First-principles data

Q: What does HISS give for a neutral sulfur vacancy (site 7 of 7) in rhombohedral Nb₃MoS₇Se (space group #160) (36-atom cell)?
A: The electronic DOS in a window of about ±0.4 eV centered on the Fermi energy is 0.388 states/eV per atom.

Task: estimate the MS2 result for a free-standing 2D crystal of monoclinic Nb₂Sn₃S₆Se₄ (space group #8) (2 layers) (remark: doubtful: the gap is so narrow that the bands may be crossed or inverted).
Answer: calculated band gap 0.07 eV

Q: What does GGA-PBEsol give for a neutral sodium vacancy (site 1 of 2) in rhombohedral Na₂TlSbI₆ (space group #146) (30-atom cell) (remark: doubtful: the moment doesn't fit the electron count, so bands are partly filled on this k-mesh)?
A: The total spin magnetic moment of the cell is 0.555 μB and the maximum atom-resolved spin moment is 0.092 μB.

Task: estimate the r²SCAN result for monoclinic Sn₂Pb₃Se₅S (space group #12) (remark: doubtful: the cell and its end members may not have kept one structure).
Answer: alloy formation enthalpy from the C2/m parent compounds Sn₅Se₅S and Pb₅Se₅S -39.96 meV/atom